Simulation summary

Crystal	Symmetry	Method	Result
Ba2SrEuPd4Zn4	C2/m	DFT (PBEsol)	D_calc 7.011 g/cm3; mean distance to the closest neighbouring atom 2.785 Å; a-axis lattice constant 18.50 Å; lattice constant b 4.403 Å; cell length c 7.681 Å; β (conventional cell) 114.5 °
tetragonal Lu1 Nb2 Sc1 Si2	P4mm	DFT (r2SCAN)	D_calc 6.672 g/cm3; mean distance to the closest neighbouring atom 2.776 Å; average distance from Sc to its 5 nearest neighbors 2.884 Å; average distance from Lu to its 5 nearest neighbors 2.884 Å
orthorhombic Ba2 Mg1 Si2 Sr1	Pmc2_1	DFT (r2SCAN)	D_calc 3.837 g/cm3; mean distance to the closest neighbouring atom 3.141 Å; a-axis lattice constant 4.979 Å; lattice constant b 9.226 Å; cell length c 8.343 Å; average distance from Sr to its 4 nearest neighbors 3.166 Å
BaCaZn2Sn2	Imm2	DFT (PBEsol)	D_calc 5.488 g/cm3; mean distance to the closest neighbouring atom 2.900 Å; a-axis lattice constant 4.611 Å; lattice constant b 18.00 Å; cell length c 7.954 Å; average distance from Ba to its 12 nearest neighbors 3.493 Å
orthorhombic C16 Ca3 Mg5	Fmmm	hybrid DFT (HSE06)	D_calc 2.066 g/cm3; mean distance to the closest neighbouring atom 1.594 Å; a-axis lattice constant 10.30 Å; lattice constant b 11.06 Å; cell length c 12.26 Å; average distance from Mg to its 2 nearest neighbors 2.160 Å
hexagonal F1 H2 La1	P6_3mc	hybrid DFT (HSE06)	D_calc 5.285 g/cm3; mean distance to the closest neighbouring atom 2.351 Å; average distance from F to its 9 nearest neighbors 2.585 Å; average distance from H to its 9 nearest neighbors 2.510 Å
TaAlCo2Cu2	Imm2	DFT (r2SCAN)	D_calc 10.10 g/cm3; mean distance to the closest neighbouring atom 2.449 Å; a-axis lattice constant 4.610 Å; lattice constant b 4.865 Å; cell length c 6.642 Å; average distance from Co to its 6 nearest neighbors 2.384 Å
orthorhombic Ba5 Ca2 Sr3 Zn2	Imm2	DFT (r2SCAN)	D_calc 3.322 g/cm3; mean distance to the closest neighbouring atom 3.820 Å; a-axis lattice constant 5.875 Å; lattice constant b 5.901 Å; cell length c 33.46 Å; average distance from Ba to its 5 nearest neighbors 3.805 Å
Zr3TaAl2C2	Cm	DFT (r2SCAN)	D_calc 6.714 g/cm3; mean distance to the closest neighbouring atom 2.406 Å; a-axis lattice constant 29.12 Å; lattice constant b 3.255 Å; cell length c 5.665 Å; β (conventional cell) 101.2 °
monoclinic Ga4 In1 N1 P3 Sb1	Cm	DFT (r2SCAN)	D_calc 5.042 g/cm3; mean distance to the closest neighbouring atom 2.260 Å; a-axis lattice constant 20.42 Å; lattice constant b 3.791 Å; cell length c 5.486 Å; β (conventional cell) 105.1 °
monoclinic Ag1 Cd1 P1 S4	C2	DFT (r2SCAN)	D_calc 3.685 g/cm3; mean distance to the closest neighbouring atom 2.190 Å; average distance from Cd to its 4 nearest neighbors 2.553 Å
orthorhombic Ge3 Ni1 Pt2 Ti1 Zr2	Imm2	hybrid DFT (HSE06)	D_calc 9.262 g/cm3; mean distance to the closest neighbouring atom 2.520 Å; a-axis lattice constant 4.238 Å; lattice constant b 12.61 Å; cell length c 6.018 Å; average distance from Ti to its 10 nearest neighbors 2.787 Å
orthorhombic Co1 Hf2 Zr1	Cmc2_1	DFT (r2SCAN)	D_calc 10.91 g/cm3; mean distance to the closest neighbouring atom 2.562 Å; a-axis lattice constant 3.197 Å; lattice constant b 10.73 Å; cell length c 9.001 Å; average distance from Zr to its 2 nearest neighbors 2.555 Å
orthorhombic Ga2 Lu1 Ni1	Cmcm	DFT (r2SCAN)	D_calc 9.543 g/cm3; mean distance to the closest neighbouring atom 2.537 Å; a-axis lattice constant 4.057 Å; lattice constant b 9.801 Å; cell length c 6.530 Å; average distance from Lu to its 13 nearest neighbors 3.018 Å
cubic As4 Co3 Ir1 Ti4	P-43m	hybrid DFT (HSE06)	D_calc 8.031 g/cm3; mean distance to the closest neighbouring atom 2.419 Å; a-axis lattice constant 5.624 Å; average distance from Ir to its 8 nearest neighbors 2.505 Å; average distance from Co to its 8 nearest neighbors 2.413 Å
orthorhombic Ag1 Sr8 Zn1	Cmmm	DFT (r2SCAN)	D_calc 3.243 g/cm3; mean distance to the closest neighbouring atom 3.665 Å; a-axis lattice constant 5.719 Å; lattice constant b 27.34 Å; cell length c 5.726 Å; average distance from Zn to its 8 nearest neighbors 3.412 Å
tetragonal Al2 Mn1 Ni5	I4/mmm	DFT (PBEsol)	D_calc 7.400 g/cm3; mean distance to the closest neighbouring atom 2.452 Å; average distance from Al to its 12 nearest neighbors 2.517 Å
Ti6CoNi2Pd3	Cmmm	DFT (r2SCAN)	D_calc 7.626 g/cm3; mean distance to the closest neighbouring atom 2.618 Å; a-axis lattice constant 3.971 Å; lattice constant b 11.94 Å; cell length c 7.192 Å; average distance from Co to its 12 nearest neighbors 2.663 Å
orthorhombic Nb1 Ru1 V4	Amm2	DFT (r2SCAN)	D_calc 7.857 g/cm3; mean distance to the closest neighbouring atom 2.569 Å; a-axis lattice constant 3.019 Å; lattice constant b 4.345 Å; cell length c 12.82 Å; average distance from Nb to its 8 nearest neighbors 2.661 Å
monoclinic Ag4 S2 Se1 Te3	Cm	DFT (r2SCAN)	D_calc 6.055 g/cm3; mean distance to the closest neighbouring atom 2.524 Å; a-axis lattice constant 16.95 Å; lattice constant b 4.260 Å; cell length c 7.275 Å; β (conventional cell) 92.12 °
monoclinic Nb22 Ta1 Ti1	C2/m	DFT (r2SCAN)	D_calc 8.750 g/cm3; mean distance to the closest neighbouring atom 2.840 Å; a-axis lattice constant 9.342 Å; lattice constant b 13.20 Å; cell length c 7.370 Å; β (conventional cell) 108.4 °
rhombohedral Mn1 N1 Sc3	R-3c	DFT (PBEsol)	D_calc 4.137 g/cm3; mean distance to the closest neighbouring atom 2.303 Å; a-axis lattice constant 6.131 Å; cell length c 15.08 Å; average distance from Mn to its 3 nearest neighbors 2.726 Å
monoclinic Ag2 Pt2 Ta1	Cm	DFT (r2SCAN)	D_calc 16.11 g/cm3; mean distance to the closest neighbouring atom 2.739 Å; a-axis lattice constant 9.067 Å; lattice constant b 3.909 Å; cell length c 6.434 Å; β (conventional cell) 134.7 °
NiCu4Ag2Zn	P4/mmm	DFT (r2SCAN)	D_calc 9.441 g/cm3; mean distance to the closest neighbouring atom 2.612 Å; a-axis lattice constant 5.321 Å; cell length c 3.690 Å; average distance from Cu to its 12 nearest neighbors 2.644 Å; average distance from Ag to its 12 nearest neighbors 2.644 Å
In2Ga2TeS3	Fmm2	DFT (r2SCAN)	D_calc 4.777 g/cm3; mean distance to the closest neighbouring atom 2.548 Å; a-axis lattice constant 6.232 Å; lattice constant b 11.50 Å; cell length c 11.50 Å; average distance from Te to its 2 nearest neighbors 2.629 Å
monoclinic Al6 As1 In2 P1 Sb6	Cm	hybrid DFT (HSE06)	D_calc 4.454 g/cm3; mean distance to the closest neighbouring atom 2.572 Å; a-axis lattice constant 14.97 Å; lattice constant b 8.626 Å; cell length c 8.668 Å; β (conventional cell) 125.1 °
monoclinic As2 Ga2 In6 P1 Sb5	Cm	DFT (r2SCAN)	D_calc 5.472 g/cm3; mean distance to the closest neighbouring atom 2.621 Å; a-axis lattice constant 15.34 Å; lattice constant b 8.863 Å; cell length c 8.834 Å; β (conventional cell) 125.1 °
Sc8TeSe7	C2/m	DFT (r2SCAN)	D_calc 5.101 g/cm3; mean distance to the closest neighbouring atom 2.714 Å; a-axis lattice constant 26.96 Å; lattice constant b 3.856 Å; cell length c 6.726 Å; β (conventional cell) 104.4 °
tetragonal Ag1 In2 Mn1 S4	I-42m	DFT (PBEsol)	D_calc 4.606 g/cm3; mean distance to the closest neighbouring atom 2.407 Å; a-axis lattice constant 5.779 Å; cell length c 11.24 Å; average distance from S to its 4 nearest neighbors 2.483 Å
Ti6CuTe2	P-62m	DFT (r2SCAN)	D_calc 6.351 g/cm3; mean distance to the closest neighbouring atom 2.659 Å; a-axis lattice constant 7.110 Å; cell length c 3.619 Å; average distance from Ti to its 11 nearest neighbors 2.930 Å
monoclinic C1 Ge1 Si5 Sn5	Cm	DFT (r2SCAN)	D_calc 4.717 g/cm3; mean distance to the closest neighbouring atom 2.341 Å; a-axis lattice constant 15.18 Å; lattice constant b 4.022 Å; cell length c 9.833 Å; β (conventional cell) 106.2 °
Cu4PdO8	F-43m	DFT (PBEsol)	D_calc 5.695 g/cm3; mean distance to the closest neighbouring atom 1.954 Å; a-axis lattice constant 8.291 Å; average distance from Cu to its 4 nearest neighbors 1.947 Å; average distance from Pd to its 4 nearest neighbors 1.998 Å